First-principles data

wurtzite InSb [P63mc], +1.6% biaxial strain in the (0001) plane, other dimensions held by PBE -> mean distance to the nearest neighbour 2.899 Å, shortest distance from In to its first shell of neighbours 2.899 Å, longest distance from In to its first shell of neighbours 2.906 Å
antifluorite dimagnesium carbide by r2SCAN -> Poisson's ratio (Hill average) 0.156, longitudinal speed of sound in a polycrystal 9.312 km/s, transverse speed of sound in a polycrystal 5.945 km/s, elastic Debye temperature 822.4 K
trigonal ScGaP$_2$ [No. 156] by rSCAN -> calculated smallest direct gap 1.757 eV
Na3Cl2I [P-3m1] by GW (G₀W₀@LDA) -> calculated smallest direct gap 5.006 eV